DFT results

r²SCAN molecular dynamics gives the recoil ejection of GeF from the surface of p(2×2)-reconstructed Ge(100) slab (initially adsorbate-free, tilted dimers) with F added at a surface density of 12.5 nm⁻² (kick along the outward normal to the group GeF as a whole, which has 2 Ge-Ge and 2 Ge-F bonds to the surface and whose Ge lies 1.73 Å below the highest atom, 1.28 nm² cell at 0 K, one trajectory after a recoil of 5.754 eV) a local moment μ(GeF) (within atomic spheres, t = 15.71 fs) of 0.00 Bohr magnetons, a local moment μ(GeF) (within atomic spheres, t = 33.33 fs) of 0.00 Bohr magnetons, a local moment μ(GeF) (within atomic spheres, t = 52.95 fs) of 0.00 Bohr magnetons, a local moment μ(GeF) (within atomic spheres, t = 75.83 fs) of 0.00 Bohr magnetons, a local moment μ(GeF) (within atomic spheres, t = 98.71 fs) of 0.00 Bohr magnetons and a local moment μ(GeF) (within atomic spheres, t = 121.6 fs) of 0.00 Bohr magnetons.